{"formula": "ScIn2AlO6", "sg": "R3", "case": "+2% strain applied along the [1-100] axis", "xc": "DFT-PBEsol", "E_strain [meV per atom]": 3.120, "uniaxial normal stress (compression negative) [GPa]": 4.599}
{"formula": "Cs2LiSbBr6", "sg": "Amm2", "case": "+2.25% shear strain between [001] and [100]", "xc": "PET-MAD-S 1.6 (machine-learned potential)", "E_strain [meV per atom]": 0.311, "shear stress [GPa]": 0.157}
{"formula": "ordered In0.5Al0.5P", "sg": "P3m1", "case": "-2% biaxial strain parallel to (11-20)", "xc": "DFT-PBEsol", "E_strain [meV per atom]": 8.310, "average in-plane stress (tensile positive) [GPa]": -2.890}
{"formula": "MgZn5O6", "sg": "Cm", "case": "(001) in-plane biaxial strain of +2.4%, no out-of-plane cell relaxation", "xc": "MACE-MPA-0 (machine-learned potential)", "E_strain [meV per atom]": 12.32, "average in-plane stress (tensile positive) [GPa]": 6.237}
{"formula": "Na4SeSO8", "sg": "F222", "case": "-2.4% strain applied along the [100] axis", "xc": "PET-OMat-S (machine-learned potential)", "E_strain [meV per atom]": 1.434, "uniaxial normal stress (compression negative) [GPa]": -1.458}
{"formula": "Si3C5", "sg": "P-43m", "case": "-2.25% biaxial strain parallel to (001)", "xc": "DFT-r2SCAN", "E_strain [meV per atom]": 16.71, "average in-plane stress (tensile positive) [GPa]": -13.34}
{"formula": "CuAu-I Al0.5Ga0.5As", "case": "+1% strain applied along the [100] axis", "xc": "GFN1-xTB (tight binding)", "E_strain [meV per atom]": 0.545, "uniaxial normal stress (compression negative) [GPa]": 0.752}
{"formula": "Li3Ti8O16", "sg": "P-4m2", "case": "+3% uniaxial strain along [001]", "xc": "CHGNet 0.3.0 (machine-learned potential)", "E_strain [meV per atom]": 2.061, "uniaxial normal stress (compression negative) [GPa]": 1.982}
{"formula": "Pt5NiSi3", "sg": "Amm2", "case": "-2% biaxial strain parallel to (001)", "xc": "CHGNet 0.3.0 (machine-learned potential)", "remark": "doubtful: it relaxed to a cell whose proportions differ from the given one's by over 8%", "E_strain [meV per atom]": 7.337, "average in-plane stress (tensile positive) [GPa]": -0.866}
{"formula": "TaMoCo3Ni3", "sg": "Pm", "case": "-1.5% biaxial strain parallel to (001)", "xc": "PET-OMat-S (machine-learned potential)", "E_strain [meV per atom]": 7.462, "average in-plane stress (tensile positive) [GPa]": -6.810}
{"formula": "h-BaTiO3", "case": "-1% biaxial strain parallel to (0001)", "xc": "MACE-MPA-0 (machine-learned potential)", "E_strain [meV per atom]": 2.559, "average in-plane stress (tensile positive) [GPa]": -3.070}
{"formula": "rutile SnO2", "case": "+2% biaxial strain parallel to (001)", "xc": "DFT-PBE", "E_strain [meV per atom]": 7.338, "average in-plane stress (tensile positive) [GPa]": 4.384}
{"formula": "Ba2ZrTiO6", "sg": "P4/mmm", "case": "+1% biaxial strain in the (110) plane", "xc": "DFT-PBEsol", "E_strain [meV per atom]": 2.691, "average in-plane stress (tensile positive) [GPa]": 3.398}
{"formula": "ZnTiWO6", "sg": "Cm", "case": "+2% strain applied along the [100] axis", "xc": "DFT (LDA)", "E_strain [meV per atom]": 2.121, "uniaxial normal stress (compression negative) [GPa]": 3.106}
{"formula": "Ni8GeSi7", "sg": "Pm", "case": "+1.5% uniaxial strain along [100]", "xc": "GFN1-xTB (tight binding)", "remark": "doubtful: it relaxed to a cell whose proportions differ from the given one's by over 8%", "E_strain [meV per atom]": 0.242, "uniaxial normal stress (compression negative) [GPa]": 0.832}
{"formula": "GeSi2N4", "sg": "R3m", "case": "+1.2% biaxial strain parallel to (11-20)", "xc": "SevenNet-0 (machine-learned potential)", "E_strain [meV per atom]": 5.229, "average in-plane stress (tensile positive) [GPa]": 7.497}